Calculations on HfLiO₃Rb (space group Cmcm) with r2SCAN yield a hole effective mass along a of 2.3 m_e, a hole mass parallel to the c-axis of 5.2 m_e and a b-axis hole effective mass of 18 m_e.